1. manganese selenate [Cmcm]: PBEsol0 maximum local spin moment 4.589 μ_B [observed: ordered moment = 4.76 μB (α, NiSO4 type, for Mn, 5 K, neutron diffraction)]
2. Ni₂Co(001) slab [I4₁/amd], 10.3 Å thick layer: r²SCAN maximum local spin moment 2.156 μ_B
3. AlRuCrHf [F-43m]: r2SCAN+SOC maximum local spin moment 3.187 μ_B, magnitude of the largest atomic orbital magnetic moment 0.035 μ_B
4. Pt₃VS₄Se₄ [Pm]: r2SCAN+D3(BJ) maximum local spin moment 1.258 μ_B